Calculated properties

| crystal | space group | case | functional | remark | conduction band minimum below the vacuum level [eV] |
|---|---|---|---|---|---|
| HfNbTi2O8 | Cmmm | (010) surface, 10.0 Å film | HISS | doubtful | 5.10 |
| BiSbSe₂Te | R3m | 2D slab, 1 monolayer | r²SCAN+D4 | - | 4.65 |
| zirconium nickel sulfide Zr₂NiS₄ | Cm | (010) facet, 3.6 Å slab | SG4 | - | 4.37 |
| In₂GaP₂Sb | I-4m2 | (100) facet, 4.2 Å slab | DFT (PBEsol) | - | 4.08 |